Computed values

| Formula | Symmetry | System | Functional | Remark | Result |
|---|---|---|---|---|---|
| Ti$_{2}$Ta$_{2}$Pt$_{4}$Al$_{5}$Cu$_{3}$ | Fmm2 | - | PET-OMat-S (machine-learned potential) | - | θ$_{D}$^el 293.4 K |
| Pd5Sn | C2/m | - | OFR2 | - | electronic density of states near the Fermi level (within about 0.2 eV) 0.722 states/eV per atom |
| Zr$_{3}$Ti$_{4}$NiSi$_{8}$ | Pm | neutral missing Ti atom ($\mathrm{v_{Ti}}$) (7-fold site), supercell size: 32 atoms, reference: pure elements | OFR2 | doubtful: it includes the strain energy of another functional's geometry | energy of formation 3.26 eV |
| VW$_{2}$Si$_{6}$ | C222 | - | r2SCAN+SOC | doubtful: it includes the strain energy of another functional's geometry | enthalpy of formation -0.32 eV per atom |